Within transition-state theory on optB88-vdW//r2SCAN+rVV10, dichlorobis(cyclopentadienyl)hafnium adsorbed on TiN(111), with a full layer of O in the places of the next N, and H on one O in three (0.93 nm² cell, gas at 10 Pa) (remark: not checked against measurements) is found to have a log10(θ) at adsorption-desorption equilibrium for the intact molecule, 250 °C, reactions ignored of -3.6.
Within transition-state theory on rev-vdW-DF2//r2SCAN+rVV10, the reaction C2H5* → H* + C2H4(g) (β-hydride elimination; the group's β H atom goes to a surface P atom that is bonded to its site) at two bonded surface atoms (In-C2H5 and bare P) on InP (110) surface, otherwise clean (slab model with a 1.47 nm² lateral cell) (remark: not checked against measurements; the reference surface relaxed to a lower form) is found to have a log10(k/s⁻¹) at 400 °C of 5.9, a log10(k/s⁻¹) at 550 °C of 7.1 and a log10(k/s⁻¹) at 700 °C of 8.0.
Within r2SCAN+rVV10, the reaction Si(nPr)Cl3 → SiC3H7Cl* + Cl* + Cl* (in which further bonds part too; Si(nPr)Cl3 = trichloro(propyl)silane) on clean (0001) facet of Ru (1.01 nm² of surface per supercell) (remark: this method missed its lab check on barriers) is found to have an Ea from the adsorbed state of 0.38 eV and a ΔETS (vs. separated reactants) of -0.73 eV.
Within DFT (PBEsol), interstitial B at the Σ3 (112)[1-10] symmetric tilt grain boundary in CsCl-type RuAl (one solute atom per 0.87 nm²) (remark: not checked against measurements) is found to have an effect of solute on work of separation, per solute atom, Rice-Wang (positive = cohesion-enhancing, negative = embrittling), ground-state solute site on either fracture surface of -0.47 eV.